First-principles data

Fe1 Mg4 O5 (space group P-1, triclinic) | r2SCAN+U | hole mass (along a) 1.8 m_e
C₁₉H₁₈N₂O (space group Cc, monoclinic) | r²SCAN | r2SCAN gap without the coupling 1.99 eV
SrCoCmSbO₆ (space group Cm, monoclinic) | r2SCAN+U | nearest neighbours (Sb–O) 1.97 Å | nearest neighbours (Co–O) 2.08 Å | nearest neighbours (Cm–O) 2.36 Å | nearest neighbours (Sr–O) 2.43 Å
Li1 Rb1 S2 Zn1 (space group I-4m2, tetragonal) | HSE06 | calculated least direct gap 3.70 eV | calculated band gap with spin-orbit coupling 3.67 eV